Computed values

HSE06 ΔSCF on r2SCAN geometries predicts that an In atom (neighbours O at 2.09, 2.12, 2.20 and 2.20 Å; H at 1.73 Å; nearest metal In at 3.07 Å; 1.73 Å from the defect) at interstitial H (charge -1; as H on metal; nearest metals In at 1.7 Å, In at 2.0 Å, In at 3.0 Å, In at 3.1 Å and In at 3.1 Å) in amorphous In2O3 (remark: not checked against measurements; a learned potential made the glass; usually not the lowest form at this charge; includes a lasting rearrangement of the glass; without the cell's charged background, about 0.2 eV higher per unit of positive charge) has an In 3d binding energy relative to the average for indium in the defect-free film of 0.22 eV.
LAK ΔSCF on r2SCAN geometries predicts that an In atom (with a share of the trapped electrons; neighbours O at 2.13, 2.18, 2.18 and 2.45 Å; nearest metal In at 2.80 Å; 5.24 Å from the defect) at interstitial H (charge -1; as a hydroxyl; nearest metals In at 2.6 Å, In at 2.6 Å, Zn at 2.7 Å, In at 2.7 Å and Zn at 2.7 Å) in amorphous In-Zn oxide (In:Zn = 1:1) (remark: not checked against measurements; a learned potential made the glass; the structure isn't a minimum in HSE06; it may ionize in a larger cell; metals trap two of the electrons, and in HSE06 such forms are almost never as stable as charge +1; includes a lasting rearrangement of the glass; without the cell's charged background, about 0.2 eV higher per unit of positive charge) has an In 3d binding energy relative to the average for indium in the defect-free film of -0.56 eV.
LAK ΔSCF on r2SCAN geometries gives an In atom (neighbours O at 2.04, 2.07, 2.11, 2.19 and 2.34 Å; nearest metal Ga at 3.31 Å; 2.31 Å from the defect) at an O vacancy (charge +2; the missing O was bonded to 3 In; nearest metals In at 2.3 Å, In at 2.4 Å, In at 2.7 Å, Ga at 3.0 Å and Zn at 3.1 Å) in amorphous In-Ga-Zn-O (In:Ga:Zn = 4:2:3) (remark: not checked against measurements; a learned potential made the glass; includes a lasting rearrangement of the glass; without the cell's charged background, about 0.2 eV higher per unit of positive charge) an In 3d binding energy relative to the average for indium in the defect-free film of 0.58 eV.
PBEsol ΔSCF on HSE06 geometries predicts that an In atom (bonded to 4 O at 2.08 to 2.16 Å and 1 F at 2.30 Å; bonded to the added F; 0.6 Å into the amorphous Al2O3 from the interface) at an O vacancy with added F (charge +1; 2.3 Å into the amorphous Al2O3 from the interface) in a stack of non-crystalline Al2O3 layer over a non-crystalline InGaZnO4 underlayer (remark: atoms' shifts narrowly missed their lab check; one small model of the interface) has an In 3d chemical shift relative to the same atom in the absence of the defect of 0.39 eV, a ΔE_B^initial(In 3d) vs. the same atom without the defect of 0.38 eV and a final-state (screening) contribution to the In 3d binding energy shift relative to the same atom in the defect-free structure of 0.01 eV.
LAK ΔSCF on r2SCAN geometries predicts that an In atom (neighbours O at 2.01, 2.04, 2.06 and 2.12 Å; nearest metal Ga at 3.21 Å) in amorphous In-Ga-Zn-O (In:Ga:Zn = 1:3:2) (pristine, quenched model 1) (remark: not checked against measurements; a learned potential made the glass) has an In 3d binding energy relative to the average for indium in the defect-free film of 0.05 eV.
r2SCAN ΔSCF on HSE06 geometries gives an In atom (bonded to 6 O at 2.11 to 2.26 Å; 0.3 Å into the amorphous HfO2 from the interface) in a stack of non-crystalline HfO2 layer over a non-crystalline In2O3 underlayer (remark: atoms' shifts narrowly missed their lab check; one small model of the interface; includes this model's interface dipole) an E_B − ⟨E_B⟩ for In 3d (average taken inside the amorphous In2O3) of 0.15 eV.
r2SCAN ΔSCF predicts that an In atom (with a share of the trapped electrons; neighbours O at 2.16, 2.24, 2.24, 2.29 and 2.43 Å; nearest metal Zn at 2.66 Å; 2.57 Å from the defect) at interstitial H (charge -1; as a hydroxyl; nearest metals Zn at 2.5 Å, In at 2.6 Å, Ga at 2.6 Å, Zn at 2.6 Å and Zn at 2.7 Å) in amorphous In-Ga-Zn oxide (In:Ga:Zn = 2:1:2) (remark: not checked against measurements; a learned potential made the glass; it may ionize in a larger cell; metals trap two of the electrons, and in HSE06 such forms are almost never as stable as charge +1; without the cell's charged background, about 0.2 eV higher per unit of positive charge) has an In 3d binding energy relative to the average for indium in the defect-free film of -0.65 eV.
r2SCAN ΔSCF gives an In atom (neighbours O at 2.11, 2.11, 2.13, 2.14, 2.33 and 2.45 Å; nearest metal Ga at 3.01 Å) in amorphous In-Ga-Zn-O (In:Ga:Zn = 2:2:1) (pristine, quenched model 4) (remark: not checked against measurements; a learned potential made the glass) an In 3d binding energy relative to the average for indium in the defect-free film of 0.00 eV.
LAK ΔSCF on r2SCAN geometries gives an In atom (with a share of the trapped electrons; neighbours O at 2.10, 2.12, 2.13 and 2.42 Å; nearest metal In at 2.67 Å; 2.7 Å from the defect) at interstitial H (charge -1; as a hydroxyl; nearest metals Zn at 2.5 Å, Ga at 2.6 Å, Zn at 2.6 Å, Zn at 2.6 Å and In at 2.7 Å) in amorphous In-Ga-Zn-O (In:Ga:Zn = 3:1:2) (remark: not checked against measurements; a learned potential made the glass; it may ionize in a larger cell; metals trap two of the electrons, and in HSE06 such forms are almost never as stable as charge +1; includes a lasting rearrangement of the glass; without the cell's charged background, about 0.2 eV higher per unit of positive charge) an In 3d binding energy relative to the average for indium in the defect-free film of -0.14 eV.
r2SCAN ΔSCF gives an In atom (neighbours O at 2.08, 2.10, 2.20, 2.20, 2.22 and 2.35 Å; nearest metal Ga at 3.05 Å; 2.58 Å from the defect) at interstitial H (charge +1; as a hydroxyl; nearest metals Zn at 2.3 Å, In at 2.6 Å, In at 2.7 Å, In at 2.9 Å and In at 2.9 Å) in amorphous In-Ga-Zn-O (In:Ga:Zn = 2:1:1) (remark: not checked against measurements; a learned potential made the glass; without the cell's charged background, about 0.2 eV higher per unit of positive charge) an In 3d binding energy relative to the average for indium in the defect-free film of 0.06 eV.
r2SCAN ΔSCF predicts that an In atom (with a share of the trapped electrons; neighbours O at 2.17, 2.19, 2.28, 2.28 and 2.41 Å; nearest metal Zn at 2.83 Å; 2.04 Å from the defect) at an O vacancy (charge 0; the missing O was bonded to 2 In and 3 Zn; nearest metals Zn at 2.0 Å, In at 2.0 Å, Zn at 2.1 Å, In at 2.2 Å and Zn at 2.5 Å) in a-InZnO (In:Zn = 1:2) (remark: not checked against measurements; a learned potential made the glass; it may ionize in a larger cell) has an In 3d binding energy relative to the average for indium in the defect-free film of -0.64 eV.
r2SCAN ΔSCF on HSE06 geometries gives an In atom (bonded to 6 O at 2.14 to 2.38 Å; 4.6 Å into the amorphous InGaZn4O7 from the interface) in a stack of non-crystalline HfO2 layer over a non-crystalline InGaZn4O7 underlayer (remark: atoms' shifts narrowly missed their lab check; one small model of the interface) an E_B − ⟨E_B⟩ for In 3d (average taken inside the amorphous InGaZn4O7) of 0.05 eV.
r2SCAN ΔSCF predicts that an In atom (with a share of the trapped electrons; neighbours O at 2.18, 2.19, 2.33, 2.35 and 2.49 Å; nearest metal In at 2.94 Å; 5.32 Å from the defect) at interstitial H (charge -1; as a hydroxyl; nearest metals Zn at 2.3 Å, Ga at 2.4 Å, Zn at 2.6 Å, Ga at 2.7 Å and Zn at 2.7 Å) in amorphous InGaZnO4 (remark: not checked against measurements; a learned potential made the glass; the structure isn't a minimum in HSE06; it may ionize in a larger cell; metals trap two of the electrons, and in HSE06 such forms are almost never as stable as charge +1; includes a lasting rearrangement of the glass; without the cell's charged background, about 0.2 eV higher per unit of positive charge) has an In 3d binding energy relative to the average for indium in the defect-free film of -0.50 eV.
LAK ΔSCF on r2SCAN geometries predicts that an In atom (neighbours O at 2.07, 2.07, 2.12, 2.13 and 2.37 Å; nearest metal Ga at 3.06 Å) in a-InGaO (In:Ga = 1:5) (pristine, quenched model 1) (remark: not checked against measurements; a learned potential made the glass) has an In 3d binding energy relative to the average for indium in the defect-free film of 0.31 eV.
HSE06 ΔSCF on r2SCAN geometries predicts that an In atom (with a share of the trapped electrons; neighbours O at 2.15, 2.19, 2.27 and 2.31 Å; nearest metal In at 2.78 Å; 1.77 Å from the defect) at an O vacancy holding one H (charge -1; as H on metal; the missing O was bonded to 3 In; nearest metals In at 1.8 Å, In at 2.0 Å, In at 2.5 Å, Zn at 2.6 Å and In at 3.6 Å) in amorphous In-Ga-Zn oxide (In:Ga:Zn = 3:1:1) (remark: not checked against measurements; a learned potential made the glass; metals trap two of the electrons, and in HSE06 such forms are almost never as stable as charge +1; without the cell's charged background, about 0.2 eV higher per unit of positive charge) has an In 3d binding energy relative to the average for indium in the defect-free film of -0.30 eV.
r2SCAN ΔSCF predicts that an In atom (neighbours O at 2.05, 2.05, 2.11, 2.28 and 2.31 Å; nearest metal Zn at 3.06 Å; 2.58 Å from the defect) at an O vacancy (charge +2; the missing O was bonded to 2 In and 1 Zn; nearest metals In at 2.1 Å, Zn at 2.2 Å, In at 2.6 Å, In at 3.3 Å and In at 3.4 Å) in amorphous In-Ga-Zn oxide (In:Ga:Zn = 10:1:1) (remark: not checked against measurements; a learned potential made the glass; without the cell's charged background, about 0.2 eV higher per unit of positive charge) has an In 3d binding energy relative to the average for indium in the defect-free film of 0.18 eV.
HSE06 ΔSCF on r2SCAN geometries gives a metal with a share of the trapped electrons at interstitial H (charge -1; with two electrons trapped on metals) in amorphous In-Ga-Zn-O (In:Ga:Zn = 3:2:1) (remark: not checked against measurements; a learned potential made the glass; without the cell's charged background, about 0.2 eV higher per unit of positive charge; some sites may ionize in a larger cell; most sites include a lasting rearrangement of the glass; most sites are probably less stable than at charge +1) an In 3d core-level shift (CLS) averaged over 15 In sites and referenced to the mean In binding energy in the defect-free film of -0.41 eV, a lowest In 3d binding energy shift among 15 In sites with respect to the In average in the defect-free film of -0.96 eV, an In 3d core-level binding energy shift relative to the In average in the defect-free film (maximum over 15 sites where the atom is In) of -0.05 eV, an In 3d XPS binding-energy shift from the element's average in the defect-free film (mean over the 8 sites 4-fold coordinated by O) of -0.47 eV and an In 3d XPS binding-energy shift from the element's average in the defect-free film (mean over the 4 sites 5-fold coordinated by O) of -0.39 eV.
LAK ΔSCF on r2SCAN geometries predicts that a metal with a share of the trapped electrons at an O vacancy (charge 0) in a-InGaO (In:Ga = 2:1) (remark: not checked against measurements; a learned potential made the glass; some sites may ionize in a larger cell; some sites include a lasting rearrangement of the glass) has an In 3d core-level shift (CLS) averaged over 10 In sites and referenced to the mean In binding energy in the defect-free film of -0.42 eV, a lowest In 3d binding energy shift among 10 In sites with respect to the In average in the defect-free film of -0.80 eV, an In 3d core-level binding energy shift relative to the In average in the defect-free film (maximum over 10 sites where the atom is In) of -0.01 eV, a 1-sigma scatter of the In 3d core-electron binding energy shift (ΔCEBE) across 10 sites where the atom concerned is indium of 0.27 eV, an In 3d XPS binding-energy shift from the element's average in the defect-free film (mean over the 5 sites 4-fold coordinated by O) of -0.47 eV and an In 3d XPS binding-energy shift from the element's average in the defect-free film (mean over the 4 sites 5-fold coordinated by O) of -0.42 eV.
HSE06 ΔSCF on r2SCAN geometries predicts that an In atom (with a share of the trapped electrons; neighbours O at 2.14, 2.17, 2.28, 2.37 and 2.40 Å; nearest metal In at 2.81 Å; 2.97 Å from the defect) at interstitial H (charge -1; as a hydroxyl; nearest metals Zn at 2.3 Å, Zn at 2.4 Å, Ga at 2.5 Å, In at 2.7 Å and In at 3.0 Å) in amorphous In-Ga-Zn-O (In:Ga:Zn = 1:2:1) (remark: not checked against measurements; a learned potential made the glass; metals trap two of the electrons, and in HSE06 such forms are almost never as stable as charge +1; without the cell's charged background, about 0.2 eV higher per unit of positive charge) has an In 3d binding energy relative to the average for indium in the defect-free film of -0.63 eV.
HSE06 ΔSCF gives an In atom (bonded to 3 O at 2.05 to 2.37 Å and 2 P at 2.61 to 2.82 Å; 0.2 Å into the InP from the interface) in a stack of Al2O3 on InP(001) (In-term.) (remark: atoms' shifts narrowly missed their lab check; one small model of the interface) an In 3d XPS peak shift toward higher binding energy from the average position inside the InP of 0.40 eV.
HSE06 ΔSCF on r2SCAN geometries predicts that the In(Si)–In(Si) complex in diamond cubic Si (charge 0, atom: In with 3 Si at 2.49 to 2.50 Å and 1 In at 3.00 Å, part of the defect) (remark: such values missed their lab check, which had only other elements; one k-point can split like atoms by about 0.3 eV; less sure, as charge may have moved towards the hole) has a ΔE_B(In 3d) relative to In_Si (q = -1) of 1.10 eV.
LAK ΔSCF on r2SCAN geometries gives an In atom (neighbours O at 2.02, 2.08, 2.13, 2.14 and 2.28 Å; nearest metal Zn at 3.03 Å; 2.6 Å from the defect) at an O vacancy (charge +2; the missing O was bonded to 4 In; nearest metals In at 2.3 Å, In at 2.5 Å, In at 2.6 Å, In at 2.7 Å and Zn at 3.2 Å) in a-InZnO (In:Zn = 5:1) (remark: not checked against measurements; a learned potential made the glass; without the cell's charged background, about 0.2 eV higher per unit of positive charge) an In 3d binding energy relative to the average for indium in the defect-free film of -0.13 eV.
LAK ΔSCF on r2SCAN geometries predicts that an In atom (neighbours O at 2.10, 2.12, 2.16, 2.19 and 2.35 Å; nearest metal Ga at 2.87 Å; 3.74 Å from the defect) at an O vacancy (charge +2; the missing O was bonded to 2 Ga and 1 Zn; nearest metals Ga at 1.8 Å, Zn at 2.0 Å, Ga at 2.7 Å, Zn at 3.0 Å and Zn at 3.5 Å) in amorphous In-Ga-Zn-O (In:Ga:Zn = 1:3:6) (remark: not checked against measurements; a learned potential made the glass; includes a lasting rearrangement of the glass; without the cell's charged background, about 0.2 eV higher per unit of positive charge) has an In 3d binding energy relative to the average for indium in the defect-free film of 0.55 eV.
LAK ΔSCF on r2SCAN geometries predicts that an In atom (neighbours O at 2.09, 2.12, 2.13, 2.14 and 2.15 Å; nearest metal Zn at 2.96 Å) in a-InZnO (In:Zn = 1:3) (pristine, quenched model 4) (remark: not checked against measurements; a learned potential made the glass) has an In 3d binding energy relative to the average for indium in the defect-free film of -0.29 eV.